Simulation summary

formula	case	functional	remark	result
non-crystalline In–Ga–Zn oxide with [In]:[Ga]:[Zn] = 2:3:1	Ga atom (neighbours O at 1.89, 1.89, 1.93, 2.00 and 2.11 Å; nearest metal Ga at 2.99 Å; 2.66 Å from the defect) at interstitial H (charge 0; as H on metal; nearest metals Zn at 1.8 Å, Ga at 2.6 Å, Ga at 2.7 Å, Ga at 2.9 Å and Zn at 3.1 Å)	HSE06 on r2SCAN geometries	a learned potential made the glass; this form is never the stable one in HSE06	net s spin on the atom (in its PAW sphere) -0.002 electrons; net p spin on the atom (in its PAW sphere) -0.002 electrons; net d spin on the atom (in its PAW sphere) 0.000 electrons
non-crystalline In–Ga–Zn oxide with [In]:[Ga]:[Zn] = 3:2:1	O atom (neighbours Ga at 1.86 Å (which has 3 O), In at 2.05 Å (6 O), In at 2.26 Å (6 O); 3.06 Å from the defect) at an O vacancy holding two H (charge +1; as H2; the missing O was bonded to 2 In, 1 Ga and 1 Zn; nearest metals Ga at 2.0 Å, Zn at 2.6 Å, In at 2.8 Å, In at 3.1 Å and In at 3.6 Å)	DFT (r2SCAN)	a learned potential made the glass; it may ionize in a larger cell; this form is never the stable one in HSE06	net s spin on the atom (in its PAW sphere) 0.008 electrons; net p spin on the atom (in its PAW sphere) 0.044 electrons
amorphous Ga-Zn-O with Ga:Zn = 1:5	O atom (neighbours Ga at 1.84 Å (which has 3 O), Zn at 2.00 Å (4 O), Zn at 2.04 Å (4 O), Zn at 2.22 Å (4 O); 2.8 Å from the defect) at an O vacancy (charge +1; the missing O was bonded to 1 Ga and 2 Zn; nearest metals Ga at 1.8 Å, Zn at 1.9 Å, Zn at 2.0 Å, Zn at 3.2 Å and Ga at 3.2 Å)	DFT (r2SCAN)	a learned potential made the glass; this form is never the stable one in HSE06	net s spin on the atom (in its PAW sphere) 0.006 electrons; net p spin on the atom (in its PAW sphere) 0.063 electrons
non-crystalline In–Ga–Zn oxide with [In]:[Ga]:[Zn] = 1:3:6	Zn atom (neighbours O at 1.86, 1.91 and 1.93 Å; nearest metal Ga at 3.03 Å; 2.18 Å from the defect) at an O vacancy (charge +1; the missing O was bonded to 1 In, 2 Ga and 1 Zn; nearest metals Ga at 1.7 Å, Zn at 2.2 Å, In at 2.6 Å, Ga at 2.8 Å and Ga at 3.1 Å)	HSE06 on r2SCAN geometries	a learned potential made the glass; this form is never the stable one in HSE06	net s spin on the atom (in its PAW sphere) 0.006 electrons; net p spin on the atom (in its PAW sphere) 0.011 electrons; net d spin on the atom (in its PAW sphere) 0.006 electrons
amorphous In-Ga-Zn oxide (In:Ga:Zn = 3:1:2)	In atom (neighbours O at 2.11, 2.11 and 2.14 Å; nearest metal In at 3.16 Å; 1.76 Å from the defect) with the most spin in its sphere at an O vacancy (charge +1; the missing O was bonded to 1 In, 1 Ga and 2 Zn; nearest metals In at 1.8 Å, Zn at 2.2 Å, Zn at 2.6 Å, Ga at 3.0 Å and Ga at 3.6 Å)	HSE06 on r2SCAN geometries	a learned potential made the glass; this form is never the stable one in HSE06	net s spin on the atom (in its PAW sphere) 0.177 electrons; net p spin on the atom (in its PAW sphere) 0.086 electrons; net d spin on the atom (in its PAW sphere) 0.003 electrons
amorphous Ga-Zn-O with Ga:Zn = 1:1	Zn atom (neighbours O at 1.91 and 1.92 Å; nearest metal Ga at 2.66 Å; 2.25 Å from the defect) with the most spin in its sphere at an O vacancy holding one H (charge 0; as H on metal; the missing O was bonded to 2 Ga and 2 Zn; nearest metals Zn at 1.9 Å, Ga at 2.1 Å, Ga at 2.1 Å, Zn at 2.3 Å and Zn at 3.2 Å)	LAK on r2SCAN geometries	a learned potential made the glass; this form is never the stable one in HSE06	net s spin on the atom (in its PAW sphere) 0.098 electrons; net p spin on the atom (in its PAW sphere) 0.077 electrons; net d spin on the atom (in its PAW sphere) 0.004 electrons
non-crystalline In–Ga–Zn oxide with [In]:[Ga]:[Zn] = 1:2:1	H atom (neighbours Ga at 1.71 Å (which has 3 O); nearest O at 2.25 and 2.35 Å) with the most spin in its sphere at interstitial H (charge 0; as H on metal; nearest metals Ga at 1.7 Å, Ga at 2.7 Å, In at 2.9 Å, Ga at 3.0 Å and Ga at 3.1 Å)	DFT (r2SCAN)	a learned potential made the glass; this form is never the stable one in HSE06	net s spin on the atom (in its PAW sphere) 0.245 electrons
amorphous Ga2O3	Ga atom (neighbours O at 1.85, 1.86 and 1.87 Å; H at 1.93 Å; nearest metal Ga at 2.71 Å; 1.65 Å from the defect) at an O vacancy holding one H (charge 0; as H on metal; the missing O was bonded to 3 Ga; nearest metals Ga at 1.6 Å, Ga at 1.8 Å, Ga at 2.0 Å, Ga at 3.2 Å and Ga at 3.4 Å)	DFT (r2SCAN)	a learned potential made the glass; this form is never the stable one in HSE06	net s spin on the atom (in its PAW sphere) 0.061 electrons; net p spin on the atom (in its PAW sphere) 0.061 electrons; net d spin on the atom (in its PAW sphere) 0.010 electrons
non-crystalline In–Ga–Zn oxide with [In]:[Ga]:[Zn] = 4:1:1	In atom (neighbours O at 2.05, 2.07, 2.12 and 2.26 Å; nearest metal Ga at 3.07 Å; 2.07 Å from the defect) at an O vacancy (charge +1; the missing O was bonded to 4 In; nearest metals In at 1.8 Å, In at 2.1 Å, In at 2.2 Å, In at 2.6 Å and In at 3.6 Å)	HSE06 on r2SCAN geometries	a learned potential made the glass; this form is never the stable one in HSE06	net s spin on the atom (in its PAW sphere) 0.024 electrons; net p spin on the atom (in its PAW sphere) 0.026 electrons; net d spin on the atom (in its PAW sphere) 0.011 electrons
non-crystalline In–Ga–Zn oxide with [In]:[Ga]:[Zn] = 2:1:1	O atom (neighbours Zn at 1.99 Å (which has 4 O), In at 2.16 Å (6 O), In at 2.19 Å (5 O), Ga at 2.21 Å (5 O); 3.92 Å from the defect) at an O vacancy holding one H (charge 0; as H on metal; the missing O was bonded to 3 In and 1 Zn; nearest metals In at 1.8 Å, Zn at 2.1 Å, In at 2.2 Å, In at 2.4 Å and Ga at 3.3 Å)	LAK on r2SCAN geometries	a learned potential made the glass; it may ionize in a larger cell; this form is never the stable one in HSE06	net s spin on the atom (in its PAW sphere) 0.009 electrons; net p spin on the atom (in its PAW sphere) 0.086 electrons
non-crystalline In–Ga–Zn oxide with [In]:[Ga]:[Zn] = 1:3:2	In atom (neighbours O at 2.00, 2.05, 2.06 and 2.07 Å; nearest metal Zn at 2.79 Å; 4.63 Å from the defect) at an O vacancy (charge +1; the missing O was bonded to 2 In and 2 Zn; nearest metals In at 2.0 Å, Zn at 2.1 Å, Zn at 2.3 Å, In at 2.8 Å and Zn at 3.2 Å)	LAK on r2SCAN geometries	a learned potential made the glass; this form is never the stable one in HSE06	net s spin on the atom (in its PAW sphere) 0.001 electrons; net p spin on the atom (in its PAW sphere) 0.001 electrons; net d spin on the atom (in its PAW sphere) 0.000 electrons
amorphous InGaZnO4 cooled from the melt at 270 K/ps	In atom (neighbours O at 2.13, 2.14, 2.15, 2.17, 2.23 and 2.51 Å; nearest metal Zn at 2.99 Å; 3.74 Å from the defect) at an O vacancy (charge +1; the missing O was bonded to 2 In, 1 Ga and 1 Zn; nearest metals Ga at 1.9 Å, Zn at 2.0 Å, In at 2.2 Å, In at 2.3 Å and Ga at 3.7 Å)	LAK on r2SCAN geometries	a learned potential made the glass; it may ionize in a larger cell; this form is never the stable one in HSE06	net s spin on the atom (in its PAW sphere) 0.006 electrons; net p spin on the atom (in its PAW sphere) 0.001 electrons; net d spin on the atom (in its PAW sphere) 0.000 electrons